Computed values

Crystal	System	Functional	Remark	(+2/+1) defect level above EV of β-Ga₂O₃ [eV]	(+1/0) defect level above EV of β-Ga₂O₃ [eV]
oxygen vacancy near the a-SiO₂/β-Ga₂O₃(2̄01) interface	1.0 Å into the β-Ga2O3 from interface 1, at a site bonded to 3 Ga	HISS	one site in one model; a metastable level in HSE06; the same calculation in HSE06 missed its lab check	3.29	2.97